Calculated properties

## V$_3$NbAl$_2$N$_2$ (#156), +3% biaxial strain in the (11-20) plane
DFT (r2SCAN) results
remark: doubtful
elastic strain energy: 25.92 meV/atom

## B$_4$BiAsSb$_2$ (#38), -0.8% biaxial strain in the (001) plane
PET-OMat-S (machine-learned potential) results
elastic strain energy: 1.465 meV/atom
average in-plane stress (σ$_{xx}$ + σ$_{yy}$)/2 (tensile > 0): -1.651 GPa

## Pt$_4$Ni$_5$ (#139), +1.6% biaxial strain in the (001) plane, other dimensions held
DFT (PBEsol) results
remark: doubtful
elastic strain energy: 9.828 meV/atom

## CoPt$_2$ (#139), -1% biaxial strain in the (001) plane
MEAM (force field) results
elastic strain energy: 2.616 meV/atom
average in-plane stress (σ$_{xx}$ + σ$_{yy}$)/2 (tensile > 0): -3.053 GPa

## Ag$_6$GeSO$_8$ (#141), -1% biaxial strain in the (001) plane
DFT (r2SCAN) results
elastic strain energy: 0.814 meV/atom
average in-plane stress (σ$_{xx}$ + σ$_{yy}$)/2 (tensile > 0): -0.767 GPa

## LiH3O2 (C2/m), +1.5% biaxial strain in the (001) plane, other dimensions held
PET-OMat-S+D3(BJ) (machine-learned potential) results
elastic strain energy: 1.013 meV/atom
average in-plane stress (σ$_{xx}$ + σ$_{yy}$)/2 (tensile > 0): 1.411 GPa

## MoIrNi (P21/m), -1% biaxial strain in the (001) plane
SevenNet-l3i5 (machine-learned potential) results
remark: doubtful: it relaxed to a cell whose proportions differ from the given one's by over 8%
elastic strain energy: 1.132 meV/atom
average in-plane stress (σ$_{xx}$ + σ$_{yy}$)/2 (tensile > 0): -1.385 GPa

## TiW$_2$CrN$_4$ (#156), -2.4% biaxial strain in the (0001) plane
CHGNet 0.3.0 (machine-learned potential) results
elastic strain energy: 13.38 meV/atom
average in-plane stress (σ$_{xx}$ + σ$_{yy}$)/2 (tensile > 0): -10.12 GPa

## CsRbBrI (#123), -3% uniaxial strain along [100]
DFT (PBEsol) results
elastic strain energy: 1.306 meV/atom
uniaxial normal stress (compression negative): -0.259 GPa

## Ag$_3$P$_{11}$ (#8), -4.5% biaxial strain in the (001) plane
DFT (r2SCAN) results
remark: doubtful
elastic strain energy: 35.11 meV/atom

## BeGa$_2$Te$_4$ (#82), +1% biaxial strain in the (001) plane
PET-OMat-S (machine-learned potential) results
elastic strain energy: 1.053 meV/atom
average in-plane stress (σ$_{xx}$ + σ$_{yy}$)/2 (tensile > 0): 0.561 GPa

## gamma′-NbCo$_3$, -0.8% uniaxial strain along [001]
PET-MAD-S 1.6 (machine-learned potential) results
elastic strain energy: 0.689 meV/atom
uniaxial normal stress (compression negative): -2.303 GPa

## SbS (#164), -0.5% biaxial strain in the (0001) plane
DFT-LDA results
elastic strain energy: 0.402 meV/atom
average in-plane stress (σ$_{xx}$ + σ$_{yy}$)/2 (tensile > 0): -0.520 GPa

## Ba$_3$Sc$_2$Cr$_2$As$_2$O$_5$ (#139), -3% biaxial strain in the (100) plane, other dimensions held
DFT (r2SCAN) results
remark: doubtful: two programs disagree under PBEsol
elastic strain energy: 20.63 meV/atom

## C$_{18}$H$_{10}$Cl$_2$O$_2$S$_2$ (#2), -0.75% uniaxial strain along [100]
PET-OMAD-S+D3(BJ) (machine-learned potential) results
elastic strain energy: 0.035 meV/atom
uniaxial normal stress (compression negative): -0.082 GPa

## Mg6Si2NF (Fm-3m), +1.6% biaxial strain in the (111) plane, other dimensions held
DFT (r2SCAN) results
elastic strain energy: 4.187 meV/atom
average in-plane stress (σ$_{xx}$ + σ$_{yy}$)/2 (tensile > 0): 2.642 GPa

## Pt$_7$Ni (#225), -3% uniaxial strain along [111], other dimensions held
MACE-MPA-0 (machine-learned potential) results
elastic strain energy: 16.80 meV/atom
uniaxial normal stress (compression negative): -12.42 GPa

## Zn$_4$HgSeTe$_4$ (#1), +1.6% biaxial strain in the (001) plane
Stillinger-Weber (force field) results
elastic strain energy: 3.588 meV/atom
average in-plane stress (σ$_{xx}$ + σ$_{yy}$)/2 (tensile > 0): 1.266 GPa

## laitakarite (Bi$_4$Se$_3$) (#166), +1.2% uniaxial strain along [11-20]
PET-MAD-S 1.6+D3(BJ) (machine-learned potential) results
elastic strain energy: 0.492 meV/atom
uniaxial normal stress (compression negative): 0.406 GPa

## In$_2$TeSe (#69), -2.25% biaxial strain in the (010) plane, other dimensions held
vdW-DF-cx results
elastic strain energy: 7.474 meV/atom
average in-plane stress (σ$_{xx}$ + σ$_{yy}$)/2 (tensile > 0): -1.875 GPa

## MoGa$_2$ (#180), -1.5% biaxial strain in the (0001) plane
PET-OMat-S (machine-learned potential) results
elastic strain energy: 6.921 meV/atom
average in-plane stress (σ$_{xx}$ + σ$_{yy}$)/2 (tensile > 0): -4.136 GPa

## Ba3Sn2O7 (Cmmm), -2.4% biaxial strain in the (100) plane
rigid-ion Morse (force field) results
remark: doubtful: it relaxed to a cell whose proportions differ from the given one's by over 8%
elastic strain energy: 10.64 meV/atom
average in-plane stress (σ$_{xx}$ + σ$_{yy}$)/2 (tensile > 0): -5.069 GPa

## KAgC$_2$N$_2$ (#166), -1% uniaxial strain along [1-100]
PET-OMAD-S (machine-learned potential) results
elastic strain energy: 0.092 meV/atom
uniaxial normal stress (compression negative): -0.123 GPa

## HfGeSi$_2$O$_8$ (#143), -1.6% biaxial strain in the (0001) plane
PET-OMAD-S (machine-learned potential) results
elastic strain energy: 1.263 meV/atom
average in-plane stress (σ$_{xx}$ + σ$_{yy}$)/2 (tensile > 0): -0.694 GPa

## NbRuCo$_4$ (#216), -0.75% biaxial strain in the (111) plane
MACE-MPA-0 (machine-learned potential) results
elastic strain energy: 1.660 meV/atom
average in-plane stress (σ$_{xx}$ + σ$_{yy}$)/2 (tensile > 0): -2.905 GPa

## BeHg$_3$S$_4$ (#215), +2.4% biaxial strain in the (001) plane, other dimensions held
DFT (r2SCAN) results
elastic strain energy: 10.70 meV/atom
average in-plane stress (σ$_{xx}$ + σ$_{yy}$)/2 (tensile > 0): 3.080 GPa

## In4GaSb2As3 (Cm), +1% biaxial strain in the (100) plane
MACE-MPA-0 (machine-learned potential) results
elastic strain energy: 1.660 meV/atom
average in-plane stress (σ$_{xx}$ + σ$_{yy}$)/2 (tensile > 0): 0.855 GPa

## triclinic CuWO$_4$ (#2), +2% uniaxial strain along [001]
PET-OMAD-S (machine-learned potential) results
elastic strain energy: 0.992 meV/atom
uniaxial normal stress (compression negative): 1.308 GPa

## CaRh$_3$Ge$_2$ (#191), -3% uniaxial strain along [0001], other dimensions held
DFT (r2SCAN) results
elastic strain energy: 16.64 meV/atom
uniaxial normal stress (compression negative): -10.66 GPa

## cubic TiS2 (Fd-3m), +1% biaxial strain in the (110) plane
DFT-LDA results
elastic strain energy: 1.416 meV/atom
average in-plane stress (σ$_{xx}$ + σ$_{yy}$)/2 (tensile > 0): 1.235 GPa

## MgLa$_2$TaO$_6$ (#148), -3% biaxial strain in the (11-20) plane, other dimensions held
PET-MAD-S 1.6 (machine-learned potential) results
elastic strain energy: 26.91 meV/atom
average in-plane stress (σ$_{xx}$ + σ$_{yy}$)/2 (tensile > 0): -12.23 GPa

## MnFe$_7$ (#139), +1.8% shear strain between [100] and [001]
PET-OMat-S (machine-learned potential) results
elastic strain energy: 1.261 meV/atom
shear stress: 1.933 GPa